monoclinic HgCe<sub>2</sub>K<sub>3</sub>S<sub>6</sub> (C2/m) / hybrid DFT (HSE06) / computed band-gap energy 0.53 eV
triclinic C<sub>24</sub>H<sub>18</sub>Cl<sub>4</sub>N<sub>2</sub>O<sub>8</sub> (P-1) / r2SCAN+rVV10 / computed band-gap energy 0.83 eV
trigonal RuTiCaO<sub>6</sub> (P-3) / hybrid DFT (HSE06) / computed band-gap energy 0.91 eV
trigonal PbCa<sub>2</sub>Cl<sub>6</sub> (P-31m) / hybrid DFT (HSE06) / computed band-gap energy 5.25 eV
monoclinic BaPuO<sub>8</sub>Te<sub>2</sub> (C2/m) / hybrid DFT (HSE06) / computed band-gap energy 2.82 eV
monoclinic CrMoC (P2<sub>1</sub>/c) / DFT (r2SCAN) / computed band-gap energy 0.00 eV
orthorhombic SnAgLaSe<sub>3</sub> (Cmcm) / hybrid DFT (HSE06) / computed band-gap energy 1.68 eV
monoclinic MgNaKO<sub>2</sub> (C2/c) / hybrid DFT (HSE06) / computed band-gap energy 4.22 eV
cubic Gd<sub>2</sub>BaO<sub>4</sub> (Fd-3m) / hybrid DFT (HSE06) / computed band-gap energy 4.50 eV
monoclinic Ca<sub>3</sub>Mn<sub>3</sub>As<sub>4</sub>O<sub>16</sub> (P2<sub>1</sub>/c) / hybrid DFT (HSE06) / computed band-gap energy 3.83 eV
triclinic Sn<sub>2</sub>NpCsBr<sub>8</sub> (P-1) / r2SCAN+rVV10 / computed band-gap energy 1.83 eV
hexagonal Bi<sub>5</sub>HfLa<sub>3</sub> (P6<sub>3</sub>/mcm) / r2SCAN+rVV10 / computed band-gap energy 0.00 eV
rhombohedral CsIClF (R3m) / hybrid DFT (HSE06) / computed band-gap energy 3.71 eV
C11H10AuCl4N (P-1) / hybrid DFT (HSE06) / computed band-gap energy 1.76 eV
tetragonal Zr<sub>8</sub>Mg (I4/mmm) / DFT (r2SCAN) / computed band-gap energy 0.00 eV
monoclinic NpCu<sub>2</sub>Ba<sub>2</sub>Se<sub>5</sub> (C2/m) / hybrid DFT (HSE06) / computed band-gap energy 1.26 eV
trigonal Mo<sub>2</sub>CrAgO<sub>8</sub> (P-3m1) / hybrid DFT (HSE06) / computed band-gap energy 3.88 eV
Ca2CoNbO6 (P21/c) / hybrid DFT (HSE06) / computed band-gap energy 3.57 eV
Rb2Rh3S4 (Fmmm) / hybrid DFT (HSE06) / computed band-gap energy 1.24 eV
Pr2ErIn3Te6 (C2/m) / r2SCAN+rVV10 (remark: 4f levels left out) / computed band-gap energy 0.00 eV
monoclinic Au<sub>2</sub>Cs<sub>6</sub>IBr<sub>3</sub> (C2/m) / r2SCAN+rVV10 / computed band-gap energy 3.44 eV
Pd5GaSe (P4/mmm) / DFT (r2SCAN) / computed band-gap energy 0.00 eV
triclinic Ti<sub>2</sub>TlCl<sub>8</sub> (P-1) / hybrid DFT (HSE06) / computed band-gap energy 0.23 eV
Ce2BiSbSe2 (P-4m2) / hybrid DFT (HSE06) / computed band-gap energy 0.00 eV